| compound | case | functional | result |
|---|---|---|---|
| CoF2 (110) | top Co atom (originally bonded to 5 F) carrying 1 Cl (the surface has 1 F fewer), 1.25 nm² supercell | r2SCAN+rVV10 | Bader charge q of the cobalt atom 1.48 e; outward shift of the Co atom 0.07 Å; shortest Co–surface bond length 2.01 Å; number of remaining Co–surface bonds 5 |
| CoCl2(10-14) plus one CoCl2 unit | added Co atom (originally bonded to 4 Cl) carrying 1 NH3, 1.49 nm² supercell | r2SCAN+rVV10 | Bader charge q of the cobalt atom 1.17 e; net Bader charge of all ligands 0.14 e; outward shift of the Co atom 0.55 Å; shortest Co–surface bond length 2.22 Å; number of remaining Co–surface bonds 3 |